compound, space group, case, theory, remark, result
TaNbC, P3m1, "neutral Ta-on-Nb antisite, 27-atom cell, from the pure elements", DFT-HSE06, doubtful: it includes the strain energy of another functional's geometry, defect formation enthalpy ΔH_f -0.13 eV
BaGa2In2Sn4Sr5, C2, -, MACE-MPA-0 (machine-learned potential), -, volume per atom 33.4 Å^3/atom
(001) Si6TaV2 surface, C222, 6.4 Å film, DFT (LDA), -, work function φ 4.31 eV
HfS2Te2Zr, Cm, "2D sheet, 2 layers", HISS, -, calculated bandgap energy 0.63 eV
Hf4SiN3, P63/mmc, "neutral Si-on-N antisite (site 1 of 2), 64-atom cell, from the pure elements", DFT-r2SCAN, doubtful, defect formation enthalpy ΔH_f 5.73 eV
SiSe, Cmc21, "sheet, 2 layers", vdW-DF-cx, -, energy of cleavage 0.32 J m-2
(100) IrNb8 surface, I4/mmm, 14.5 Å film, vdW-DF2, doubtful: it includes the strain energy of another functional's geometry, γ_surf 2.50 J m-2
tetragonal zircon BiO4V, -, "Co on the Bi site, 25% Co", DFT-PBEsol, -, total spin moment per cell 4 Bohr magnetons; maximum site-projected spin moment 2.690 Bohr magnetons
Ta4Nb2C3, P31m, "neutral Ta interstitial, 27-atom cell", r2SCAN+SOC, -, DOS near E_F (about ±0.4 eV) 0.318 states/eV per atom
SnMoO4, I41md, "(110) surface, 4.7 Å film", N12, not the ground state, maximum site-projected spin moment 0.000 Bohr magnetons
Co6MgP4, P-6m2, "S on the P site (9-fold site), 1 in 12", DFT-r2SCAN, -, substitution energy E_sub 1.43 eV
(100) AgPd8 surface, I4/mmm, 8.3 Å film, DFT-r2SCAN, -, mean nearest-neighbor separation 2.703 Å; slab thickness between the outermost nuclei 6.813 Å; closest atom–atom distance 2.692 Å